Simulation summary

the reaction 2 NH2* → NH3* + NH* on N/Ti-terminated TiN(100)
functional: RPBE//rev-vdW-DF2
remark: not checked against measurements
ΔE of reaction with adsorbates at infinite separation: 0.42 eV

CH3C(CH2)(CH3)N(a) → CH3C(CH3)N(a) + CH2(a) at the Si-terminated TaSi2(10-12) surface
functional: r²SCAN+rVV10//rev-vdW-DF2
remark: not checked against measurements; the surface itself rearranges
ΔE of reaction with adsorbates at infinite separation: 0.41 eV

surface reaction CCCCO_ads → CCC_ads + CO_ads over Mo(110)
functional: RPBE//rev-vdW-DF2
remark: not checked against measurements
ΔE of reaction with adsorbates at infinite separation: -0.50 eV

vitreous Zr2Al2O7, reaction Al-O + HF → Al-F + H-O of one molecule with one Al-O bond, mean over 3 typical bonds
functional: r²SCAN on r²SCAN+rVV10 geometries
remark: the same calculation in r2SCAN+rVV10 missed its lab check on reaction energies; a learned potential made the glass; the search is unsure in glasses with a metal; many such bonds gave no path; at some sites the attacked bond doesn't fully break; at some sites it includes a lasting rearrangement of the glass
ΔE_rxn (vs. free molecule + empty glass, negative = favourable): -0.31 eV

surface step NH3* + O* ⟶ NH2* + OH* on Al3Ta(110) terminated by Al
functional: RPBE//rev-vdW-DF2
remark: not checked against measurements
ΔE of reaction with adsorbates at infinite separation: -0.31 eV

Si(100)-(2×1), with one H on each dimer atom, etch step (*Si)SiCl3 + Cl(g) → *Si• + SiCl4(g) (Cl• breaking the last Si-Si back bond; once the site has reacted with 2 HCl), 1.18 nm² cell
functional: rev-vdW-DF2//r²SCAN+rVV10
remark: not checked against measurements; its electronic state is in doubt; without the halogen atom's spin-orbit coupling
reaction energy from the separated reactants to the adsorbed products, before desorption: -2.53 eV

HCN(a) → CN(a) + H(a) on the Ir(111) facet
functional: r²SCAN+rVV10//rev-vdW-DF2
remark: not checked against measurements
ΔE of reaction with adsorbates at infinite separation: -0.01 eV

elementary step CHOH* → HCO* + H* at the Al/Ni-terminated (110) surface of NiAl
functional: rev-vdW-DF2
remark: not checked against measurements
ΔE of reaction with adsorbates at infinite separation: -0.55 eV

the reaction Ru(CH3C(O)CHC(CH2)O)(acac)(CO)2* → Ru(acac)(CO)2* + CH3C(O)CHC(CH2)O* on Ru(10-15), acac: acetylacetonate
functional: r²SCAN+rVV10//rev-vdW-DF2
remark: this method puts whole depositions too far uphill
ΔE of reaction with adsorbates at infinite separation: -0.91 eV

reaction Mo(CH3C(CH2)(CH3)N)((CH3)3CN)(N(CH3)2)2* → Mo((CH3)3CN)(N(CH3)2)2* + CH3C(CH2)(CH3)N* on Si-terminated hexagonal MoSi2(10-11)
functional: RPBE//rev-vdW-DF2
remark: this method puts whole depositions too far uphill
ΔE of reaction with adsorbates at infinite separation: -1.20 eV

bare W(110), reaction BuNH2 → C4H10N* + H* (by N-H scission; BuNH2 = butylamine), 1.13 nm² cell
functional: r²SCAN+rVV10
remark: not checked against measurements
energy of the adsorbed products relative to the separated reactants: -2.66 eV

amorphous HfO2 with 6.7 OH/nm², reaction [C5H7O2]* + HfCl4 → Cl* + [C5H7O2]HfCl3* at a full inhibitor layer of acetylacetone (enol) (bound by Hacac + OH* → C5H7O2* + H2O; 3.3 per nm²), 1.19 nm² cell
functional: HSE06-D3(BJ)//r²SCAN+rVV10
remark: not checked against measurements; in the adsorbed product the ligand only bridges to the surface; one patch of a glass that a learned potential made
energy of the adsorbed products relative to the separated reactants: -2.03 eV

reaction MoH2(Cp)* → MoH(Cp)* + H* on Si-terminated Mo3Si(110)
functional: r²SCAN+rVV10//rev-vdW-DF2
remark: this method puts whole depositions too far uphill
ΔE of reaction with adsorbates at infinite separation: -0.11 eV

reaction Ru(tmm)(CO)3* → Ru(tmm)(CO)2* + CO* on Ru/Si-terminated CsCl-type RuSi(110), tmm: trimethylenemethane
functional: r²SCAN+rVV10//rev-vdW-DF2
remark: this method puts whole depositions too far uphill
ΔE of reaction with adsorbates at infinite separation: -2.47 eV

transfer of one bromine atom from adsorbed Mo(NH2)Br4 to the Mo/N-terminated β-Mo2N(001) surface to leave adsorbed Mo(NH2)Br3
functional: optB88-vdW//rev-vdW-DF2
remark: this method puts whole depositions too far uphill
ΔE of reaction with adsorbates at infinite separation: -0.89 eV

decomposition of surface-bound C2H4 to surface-bound CH2CH and H on Rh(111) with 6.0 coadsorbed CH3C per nm², 1.01 nm² cell
functional: r²SCAN+rVV10//rev-vdW-DF2
remark: not checked against measurements; the slab's lower magnetic state isn't used
ΔE of reaction with adsorbates at infinite separation: -0.14 eV